{"compound": "InGeSb2", "space_group": "R-3m", "method": "r2SCAN", "lowest zone-center optical phonon frequency (negative if imaginary) [1/cm]": 82.89}
{"compound": "Ca4N2ClI", "space_group": "P-6m2", "method": "r2SCAN", "lowest zone-center optical phonon frequency (negative if imaginary) [1/cm]": 63.42}
{"compound": "Cu2InAlS4", "space_group": "I-42m", "method": "r2SCAN", "lowest zone-center optical phonon frequency (negative if imaginary) [1/cm]": 73.72, "isotropic average of the lattice thermal conductivity tensor at 300 K [W/(m·K)]": 7.109, "κL perpendicular to c at 300 K [W/(m·K)]": 7.185, "mean phonon thermal conductivity κph at 300 K, excluding phonon-isotope scattering [W/(m·K)]": 7.141}
{"compound": "TaNbTiN3", "space_group": "Amm2", "method": "PET-OMAD-S (machine-learned potential)", "lowest zone-center optical phonon frequency (negative if imaginary) [1/cm]": 149.2}
{"compound": "BaAuSeF", "space_group": "P4/nmm", "method": "PET-MAD-S 1.6 (machine-learned potential)", "lowest zone-center optical phonon frequency (negative if imaginary) [1/cm]": -57.83}
{"compound": "Ba4La2AlInO2", "space_group": "I4/mmm", "method": "HSE06", "lowest zone-center optical phonon frequency (negative if imaginary) [1/cm]": -101.3}
{"compound": "TaCoPtZn", "space_group": "I-4m2", "method": "r2SCAN", "lowest zone-center optical phonon frequency (negative if imaginary) [1/cm]": 136.2}
{"compound": "Sr2AgAl", "space_group": "P4/mmm", "method": "PBEsol", "lowest zone-center optical phonon frequency (negative if imaginary) [1/cm]": 77.14}
{"compound": "LiIn2SbTe2", "space_group": "I-4m2", "system": "-0.75% biaxial strain in the (110) plane", "method": "PET-OMAD-S (machine-learned potential)", "lowest zone-center optical phonon frequency (negative if imaginary) [1/cm]": 36.82}
{"compound": "Nb4Mo3Pt", "space_group": "Pmmm", "system": "+4.5% biaxial strain in the (001) plane", "method": "HSE06", "lowest zone-center optical phonon frequency (negative if imaginary) [1/cm]": 67.96}
{"compound": "Pb7Se5Te2", "space_group": "R-3m", "method": "PET-MAD-S 1.6 (machine-learned potential)", "lowest zone-center optical phonon frequency (negative if imaginary) [1/cm]": 20.79}
{"compound": "MoPd4", "space_group": "R-3m", "method": "PBEsol", "lowest zone-center optical phonon frequency (negative if imaginary) [1/cm]": 58.10}
{"compound": "Mo2RuIr5Al4", "space_group": "I4/mmm", "system": "+1.6% uniaxial strain along [100], other dimensions held", "method": "PET-MAD-S 1.6 (machine-learned potential)", "lowest zone-center optical phonon frequency (negative if imaginary) [1/cm]": -113.3}
{"compound": "In2Al2N3As", "space_group": "Pm", "system": "-3% biaxial strain in the (001) plane", "method": "PET-MAD-S 1.6 (machine-learned potential)", "lowest zone-center optical phonon frequency (negative if imaginary) [1/cm]": 64.09}
{"compound": "LiTiNO", "space_group": "P-6m2", "method": "MACE-MPA-0 (machine-learned potential)", "lowest zone-center optical phonon frequency (negative if imaginary) [1/cm]": -195.3}
{"compound": "CsRbMg3SiAs4", "space_group": "P2", "system": "+3% shear strain between [010] and [100]", "method": "PBEsol", "lowest zone-center optical phonon frequency (negative if imaginary) [1/cm]": 41.29}
{"compound": "MoWV4", "space_group": "F-43m", "method": "HISS", "lowest zone-center optical phonon frequency (negative if imaginary) [1/cm]": 176.8}
{"compound": "InPdCu2Sn8", "space_group": "I4/mmm", "method": "r2SCAN", "lowest zone-center optical phonon frequency (negative if imaginary) [1/cm]": 46.57}
{"compound": "HfCoNiSi3", "space_group": "R3m", "system": "at 2 GPa", "method": "PET-OMat-S (machine-learned potential)", "lowest zone-center optical phonon frequency (negative if imaginary) [1/cm]": 107.7}
{"compound": "Mg5CdS2Se2Te2", "space_group": "P1", "system": "on the lattice of Mg5ZnS2Se2Te2", "method": "HSE06", "lowest zone-center optical phonon frequency (negative if imaginary) [1/cm]": 45.27}
{"compound": "delafossite PtCoO2", "system": "+2.4% biaxial strain in the (0001) plane, other dimensions held", "method": "PBEsol", "lowest zone-center optical phonon frequency (negative if imaginary) [1/cm]": 158.9}
{"compound": "CaZrRhAl", "space_group": "F-43m", "method": "PET-OMat-S (machine-learned potential)", "lowest zone-center optical phonon frequency (negative if imaginary) [1/cm]": 137.7}
{"compound": "β-magnesium dichloride", "method": "rev-vdW-DF2", "lowest zone-center optical phonon frequency (negative if imaginary) [1/cm]": 156.8, "isotropic average of the lattice thermal conductivity tensor at 300 K [W/(m·K)]": 6.635, "κL perpendicular to c at 300 K [W/(m·K)]": 9.222, "mean phonon thermal conductivity κph at 300 K, excluding phonon-isotope scattering [W/(m·K)]": 6.776}
{"compound": "MgHgZn2Te4", "space_group": "P3m1", "system": "-2% biaxial strain in the (0001) plane", "method": "PBEsol", "lowest zone-center optical phonon frequency (negative if imaginary) [1/cm]": 22.63}
{"compound": "CdZn4Se2Te3", "space_group": "R3m", "method": "r2SCAN", "lowest zone-center optical phonon frequency (negative if imaginary) [1/cm]": 26.09}
{"compound": "CsVTe3", "space_group": "C2221", "method": "PBEsol", "lowest zone-center optical phonon frequency (negative if imaginary) [1/cm]": 36.25}
{"compound": "CaInAlTe4", "space_group": "P4/nbm", "method": "r2SCAN", "lowest zone-center optical phonon frequency (negative if imaginary) [1/cm]": 45.92, "isotropic average of the lattice thermal conductivity tensor at 300 K [W/(m·K)]": 1.267, "κL perpendicular to c at 300 K [W/(m·K)]": 0.861, "c-axis κ_lat at 300 K [W/(m·K)]": 2.079, "mean phonon thermal conductivity κph at 300 K, excluding phonon-isotope scattering [W/(m·K)]": 1.278}
{"compound": "MgAgTe2", "space_group": "Amm2", "method": "PBEsol", "lowest zone-center optical phonon frequency (negative if imaginary) [1/cm]": 56.12, "electron-phonon mass enhancement parameter λ": 0.438, "electron mean free path (EMFP) at 300 K [nm]": 5.445}
{"compound": "RaMgPH", "space_group": "P3m1", "system": "+1% biaxial strain in the (0001) plane", "method": "rVV10+SOC", "lowest zone-center optical phonon frequency (negative if imaginary) [1/cm]": 118.1}
{"compound": "Mo3S3Se2Te", "space_group": "P3m1", "method": "rVV10", "lowest zone-center optical phonon frequency (negative if imaginary) [1/cm]": 16.07}
{"compound": "AuLi3", "space_group": "Pm-3m", "method": "HISS", "lowest zone-center optical phonon frequency (negative if imaginary) [1/cm]": 180.5}
{"compound": "Al7N2P4As", "space_group": "R3m", "method": "PET-OMat-S (machine-learned potential)", "lowest zone-center optical phonon frequency (negative if imaginary) [1/cm]": 49.23}